* cristobalite-type PNO (space group I2₁2₁2₁): hybrid DFT (HSE06) unit cell dimension a 4.491 angstrom, b-axis lattice constant 4.820 angstrom, unit-cell parameter c 7.020 angstrom, D_calc 2.665 g/cm^3, mean nearest-neighbor separation 1.570 angstrom
* rhombohedral CaSn₄Se₅ (space group R3̄m), sheared by +3.6% between the [0001] and [112̄0] axes: hybrid DFT (HSE06) calculated smallest direct gap 0.216 eV, E(ε) − E(0) 4.704 meV/atom, shearing stress 1.640 GPa
* tetragonal CrFe₅Al₂ (space group I4/mmm), -1.2% [001] uniaxial strain: DFT (PBEsol) mean strain normal to the load axis 0.439 %
* hexagonal Nb₆FeSb₂ (space group P6̄2m), lattice fixed to that of Zr₆FeSb₂: hybrid DFT (HSE06) calculated Eg 0.00 eV
* rhombohedral In₂Ga₂N₃As (space group R3m): PET-OMAD-S (machine-learned potential) V/N 16.0 Å³ per atom
* orthorhombic RhIn₃ (space group Pnma): hybrid DFT (HSE06) (remark: doubtful: it includes the strain energy of another functional's geometry) ΔHf -0.44 eV per atom
* monoclinic HfSn₃S₄Se₂Te₂ (space group Cm), -2.4% equibiaxial strain in (001), other strain components zero: rev-vdW-DF2 density of electronic states g(E) within roughly 0.4 eV on either side of the Fermi level 0.276 states/eV per atom, E(ε) − E(0) 7.648 meV/atom, ⟨σ∥⟩ (tension positive) -1.968 GPa
* monoclinic HfRu₂TiN₂ (space group Pm), lattice fixed to that of HfZr₂TiN₂: DFT (PBEsol) density of electronic states g(E) within roughly 0.2 eV on either side of the Fermi level 0.385 states/eV per atom
* CsCl-type cesium bromide (space group Pm3̄m): vdW-DF2 (remark: doubtful) hole eff. mass (directional harmonic avg.) 1.422 mₑ
* Cs2CdGeTe4 (space group I-42m): MACE-MPA-0 (machine-learned potential) V/N 41.7 Å³ per atom
* alpha-Zn2V2O7 (space group C2/c): DFT (PBEsol) ΔHf -2.08 eV per atom
* HgBiAsSe (space group R3m): PET-OMAD-S (machine-learned potential) lowest zone-center optical phonon frequency (negative if imaginary) 18.34 cm⁻¹
* rhombohedral Mg₂GdPt₉ (space group R3̄m): hybrid DFT (HSE06) density of electronic states g(E) within roughly 0.4 eV on either side of the Fermi level 0.484 states/eV per atom, spin polarization near EF 0.96 %, maximum local spin moment 6.889 Bohr magnetons
* CS2 (space group Cmce), at 2 GPa: HSE06+D3 lowest zone-center optical phonon frequency (negative if imaginary) 46.74 cm⁻¹
* orthorhombic Nb₃InN (space group Cmcm): PET-MAD-S 1.6 (machine-learned potential) (remark: without LO-TO splitting) ω_max(Γ) 599 cm⁻¹
* monoclinic Ni₂Cu₄SnBi₇ (space group Pm): DFT (PBEsol) ΔHf 0.07 eV per atom
* tetragonal Li₄ZrS₄ (space group I4̄2m): DFT (PBEsol) V/N 21.4 Å³ per atom
* WP2 (space group Cmc21): DFT (r2SCAN) density of electronic states g(E) within roughly 0.2 eV on either side of the Fermi level 0.167 states/eV per atom
* tetragonal manganese molybdate (space group P4/nbm): DFT (PBEsol) (remark: not the ground state) ΔHf -1.80 eV per atom [observed: MnMoO4 (C2/m): formation enthalpy = -284.8 kcal/mol (298 K, solution calorimetry)]
* Hf5Zn2Al (space group I4/mmm): DFT (PBEsol) density of electronic states g(E) within roughly 0.2 eV on either side of the Fermi level 0.824 states/eV per atom, G_VRH 50.40 GPa, Young's modulus E in the Hill approximation 132.2 GPa, elastic tensor component C11 172.2 GPa, elastic tensor component C12 81.08 GPa, elastic tensor component C13 100.7 GPa
* trigonal MgPbSnSe₃ (space group P3m1): DFT (PBEsol) lowest zone-center optical phonon frequency (negative if imaginary) 55.80 cm⁻¹
* Ag2CoSiTe4 (space group I-42m), +2.4% biaxial strain in the (001) plane: DFT (PBEsol) total magnetic moment per atom 0.25 μ_B/atom
* rhombohedral InSc₃N₄ (space group R3m), +3.6% equibiaxial strain in (0001), other strain components zero: DFT (r2SCAN) mean nearest-neighbor separation 2.143 angstrom, shortest N–neighbor distance in the first coordination shell 2.117 angstrom, largest N–ligand distance in the first coordination shell 2.217 angstrom
* orthorhombic In₇AlP₈ (space group Pmm2): PET-MAD-S 1.6 (machine-learned potential) ΔHf 0.03 eV per atom